Calculated properties

| Crystal | Space group | Theory | Remark | Result |
|---|---|---|---|---|
| In3Al2GaZn3O12 | Cm | PBE+D3 | doubtful: it includes the strain energy of another functional's geometry | alloy formation enthalpy from the R3m parent compounds InGaZnO<sub>4</sub> and InAlZnO<sub>4</sub> -2.631 meV per atom |
| rhombohedral BiSbSe<sub>3</sub> | R3m | PET-OMat-S+D3(BJ) (machine-learned potential) | - | enthalpy of formation -0.34 eV/atom |